formula, space group, theory, result
CuFeF6, R-3, r²SCAN+U, "effective mass of holes in the a–b plane 2.6 m_0; c-axis hole mass m_h,c 3.3 m_0"
Ba2 In1 Pm1 S5, Cmc2_1, r²SCAN+rVV10, "hole effective mass along the b axis 0.53 m_0; hole effective mass along a 3.1 m_0; c-axis hole mass m_h,c 3.3 m_0"